Simulation summary

## zirconium boride Zr<sub>2</sub>B<sub>3</sub> (space group Cmcm)
DFT (r2SCAN) results
spectral reflectance R(λ) at 450 nm: 48 %
spectral reflectance R(λ) at 550 nm: 48 %
spectral reflectance R(λ) at 633 nm: 50 %
spectral reflectance R(λ) at 650 nm: 50 %

## rubidium scandium hafnium telluride Rb<sub>2</sub>Sc<sub>2</sub>HfTe<sub>6</sub> (space group C2/m)
r2SCAN+rVV10 results
magnitude of the Sc quadrupole coupling constant: 3.64 MHz
highest-frequency Sc NQR line: 0.778 MHz
V<sub>zz</sub> at the Hf nucleus: -3.56 ×10²¹ V/m²
Hf quadrupolar asymmetry parameter η<sub>Q</sub>: 0.38
magnitude of the Hf quadrupole coupling constant: 290 MHz
highest-frequency Hf NQR line: 61.3 MHz

## barium ruthenium oxide Ba<sub>3</sub>Ru<sub>2</sub>O<sub>7</sub> (space group I4/mmm)
DFT (r2SCAN) results
Curie point T<sub>c</sub>: 307 K
mean-field ordering temperature: 684 K
T<sub>CW</sub>: 684 K
magnon band width: 451 meV

## rubidium silver plutonium selenide Rb<sub>2</sub>Ag<sub>2</sub>PuSe<sub>4</sub> (space group C2/m)
r2SCAN+rVV10 results
average partial charge on rubidium by Bader partitioning: 0.79 e
average partial charge on silver by Bader partitioning: 0.22 e
average partial charge on plutonium by Bader partitioning: 1.80 e
average partial charge on selenium by Bader partitioning: -0.96 e

## chalcopyrite lithium aluminum telluride
r2SCAN+rVV10 results
magnitude of the Al quadrupole coupling constant: 0.437 MHz
highest-frequency Al NQR line: 0.131 MHz
V<sub>zz</sub> at the Te nucleus: -28.1 ×10²¹ V/m²
Te quadrupolar asymmetry parameter η<sub>Q</sub>: 0.83

## TlSbTeSe (space group R3m)
r2SCAN+rVV10 results
average partial charge on thallium by Bader partitioning: 0.49 e
average partial charge on antimony by Bader partitioning: 0.82 e
average partial charge on tellurium by Bader partitioning: -0.52 e
average partial charge on selenium by Bader partitioning: -0.79 e

## Y3Ir6P5 (space group Pmmn)
DFT (r2SCAN) results
average partial charge on yttrium by Bader partitioning: 1.78 e
average partial charge on iridium by Bader partitioning: -0.62 e
average partial charge on phosphorus by Bader partitioning: -0.33 e

## gold protactinium chloride AuPaCl<sub>6</sub> (space group P-1)
r2SCAN+rVV10 results
Au 5d orbital occupancy per atom: 9.6
occupied Au 5d band centre relative to the VBM: -1.60 eV
Pa 6d orbital occupancy per atom: 2.5
Pa 5f orbital occupancy per atom: 1.6
occupied Pa 5f band centre relative to the VBM: -1.67 eV
Cl 3p orbital occupancy per atom: 5.2

## ordered Pd<sub>3</sub>Ga<sub>0.75</sub>Al<sub>0.25</sub> (space group P4/mmm)
DFT (r2SCAN) results
formation energy per atom: -0.48 eV/atom

## Ba<sub>3</sub>Al intermetallic (space group Cmcm)
DFT (r2SCAN) results
Ba 5p orbital occupancy per atom: 6.0
normalized first moment of the occupied Ba 5p projected density of states about E<sub>F</sub>: -14.49 eV
Al 3p orbital occupancy per atom: 3.3
normalized first moment of the occupied Al 3p projected density of states about E<sub>F</sub>: -0.78 eV

## germanium phosphide (GeP) (space group R-3m)
r2SCAN+rVV10 results
σ<sub>abs</sub>/V for a small spherical nanoparticle in water at λ = 400–700 nm: 3.0 μm²/μm³
σ<sub>abs</sub>/V for a small spherical nanoparticle in water at λ = 700–1350 nm: 0.07 μm²/μm³

## Ba<sub>2</sub>AuZn<sub>3</sub> intermetallic (space group Fmmm)
DFT (r2SCAN) results
plasma frequency: 4.14 eV
rms Fermi velocity ⟨v_F²⟩^(1/2): 5.79 ×10⁵ m/s
ρλ: 18.1 ×10⁻¹⁶ Ω m²
lowest plasma frequency ω<sub>p</sub>: 3.80 eV
Drude plasma energy (maximum over directions): 4.35 eV
product of bulk resistivity and mean free path (ρ<sub>0λ</sub>) along the optimal axis: 17.8 ×10⁻¹⁶ Ω m²

## lead nickel fluoride PbNi<sub>2</sub>F<sub>6</sub> (space group P-31m)
r2SCAN+U results
V<sub>zz</sub> at the F nucleus: -6.87 ×10²¹ V/m²
F quadrupolar asymmetry parameter η<sub>Q</sub>: 0.04

## cubic K<sub>2</sub>Ca<sub>2</sub>(SO<sub>4</sub>)<sub>3</sub>
DFT (r2SCAN) results
atomic volume: 15.2 A^3/atom

## Fe2VCl8 (space group C2/m)
r2SCAN+U+rVV10 results
shortest Fe–Cl distance: 2.15 Å
shortest V–Cl distance: 2.45 Å

## lead nickel plutonium oxide Pb<sub>2</sub>NiPuO<sub>8</sub> (space group Cmmm)
r2SCAN+U results
Pb 6s orbital occupancy per atom: 0.9
occupied Pb 6s band centre relative to the VBM: -7.17 eV
Pb 6p orbital occupancy per atom: 0.8
occupied Pb 6p band centre relative to the VBM: -3.61 eV
Ni 3d orbital occupancy per atom: 8.2
occupied Ni 3d band centre relative to the VBM: -2.57 eV

## WMo<sub>2</sub>Te<sub>2</sub>Se<sub>2</sub>S<sub>2</sub> (space group P3m1)
r2SCAN+rVV10 results
Fermi-level density of states: 0.035 per eV per atom

## C<sub>4</sub>H<sub>8</sub>Cl<sub>3</sub>MoO<sub>2</sub> (space group P-1)
r2SCAN+rVV10 shifted to the HSE06 gap results
direct optical absorption onset E<sub>onset</sub> at 1 μm⁻¹: 2.88 eV
calculated E<sub>onset</sub> − E<sub>g</sub>: 0.01 eV
direct optical absorption onset E<sub>onset</sub> at 10 μm⁻¹: 4.40 eV
589 nm absorption coefficient due to k-conserving transitions: 0.00 per μm
ideal solar cell efficiency for a 0.5 μm thick absorber with direct absorption only: 3.1 %

## silver cadmium gallium selenide AgCd<sub>2</sub>GaSe<sub>4</sub> (space group Cm)
r2SCAN+rVV10 results
linear pressure coefficient of E<sub>g</sub>: 29.7 meV/GPa
calculated change in band gap per unit volumetric strain: -1.51 eV
calculated direct-gap volume deformation potential a<sub>V</sub>: -1.51 eV
bulk modulus: 50.9 GPa

## RbY(SO<sub>4</sub>)<sub>2</sub> (space group P-3)
DFT (r2SCAN) results
mean Rb Bader volume: 27.3 Å^3
mean Y Bader volume: 12.6 Å^3
mean S Bader volume: 3.5 Å^3
mean O Bader volume: 17.7 Å^3

## FeRh<sub>2</sub> intermetallic (space group Cmmm)
DFT (r2SCAN) results
ρλ along the worst axis: 20.5 ×10⁻¹⁶ Ω m²

## magnesium cadmium fluoride MgCd<sub>2</sub>F<sub>6</sub> (space group P4<sub>2</sub>/mnm)
r2SCAN+SOC results
VB spin splitting: 0.00 meV
linear spin-splitting coefficient for holes: 0.00 eV Å
spin-orbit-induced spin splitting in the conduction band: 0.00 meV
spin-splitting coefficient α<sub>CB</sub>: 0.00 eV Å

## LaAu<sub>6</sub>Al<sub>3</sub> intermetallic (space group P1)
DFT (r2SCAN) results
calculated fundamental gap including spin–orbit effects: 0.00 eV

## MnRh<sub>4</sub>AuGa<sub>2</sub> intermetallic (space group P4/mmm)
DFT (r2SCAN) results
average partial charge on manganese by Bader partitioning: 0.89 e
average partial charge on rhodium by Bader partitioning: -0.44 e
average partial charge on gold by Bader partitioning: -0.33 e
average partial charge on gallium by Bader partitioning: 0.60 e

## strontium magnesium gold arsenide Sr<sub>2</sub>MgAu<sub>3</sub>As<sub>4</sub> (space group P-4m2)
DFT (r2SCAN) results
mean Sr Bader volume: 19.4 Å^3
mean Mg Bader volume: 6.7 Å^3
mean Au Bader volume: 25.5 Å^3
mean As Bader volume: 25.4 Å^3

## CdRhTeO<sub>6</sub> (space group P-31c)
DFT (r2SCAN) results
total magnetic moment per atom: 0.11 Bohr magnetons per atom

## thallium uranium tin telluride Tl<sub>2</sub>USnTe<sub>4</sub> (space group P2/m)
hybrid DFT (HSE06) results
calculated VBM–CBM gap: 0.77 eV

## Ti<sub>2</sub>FeCoIr<sub>2</sub>Al<sub>2</sub> (space group P-4m2)
DFT (r2SCAN) results
shortest Co–Al distance: 2.58 Å
shortest Ir–Al distance: 2.58 Å
shortest Ti–Fe distance: 2.58 Å
shortest Ti–Ir distance: 2.58 Å

## barium silver arsenide BaAg<sub>8</sub>As<sub>4</sub> (space group I4/m)
DFT (r2SCAN) results
plasma frequency: 2.61 eV
rms Fermi velocity ⟨v_F²⟩^(1/2): 4.40 ×10⁵ m/s
ρλ: 32.8 ×10⁻¹⁶ Ω m²
lowest plasma frequency ω<sub>p</sub>: 1.59 eV
Drude plasma energy (maximum over directions): 3.91 eV
product of bulk resistivity and mean free path (ρ<sub>0λ</sub>) along the optimal axis: 15.0 ×10⁻¹⁶ Ω m²

## PbTeF<sub>6</sub> (space group P2<sub>1</sub>/c)
hybrid DFT (HSE06) results
calculated VBM–CBM gap: 6.05 eV

## indium chromium zirconium sulfide In<sub>2</sub>CrZr<sub>2</sub>S<sub>6</sub> (space group C2/m)
DFT (r2SCAN) results
effective hole mass parallel to b: 0.82 m_0
hole effective mass along c: 1.4 m_0
hole effective mass perpendicular to the bc plane: 4.3 m_0

## Na<sub>4</sub>CaSi<sub>2</sub>Te<sub>6</sub> (space group C2)
r2SCAN+rVV10 results
Si 3p orbital occupancy per atom: 2.5
Te 5s orbital occupancy per atom: 1.8
occupied Te 5s band centre relative to the VBM: -10.10 eV
Te 5p orbital occupancy per atom: 4.8
occupied Te 5p band centre relative to the VBM: -1.43 eV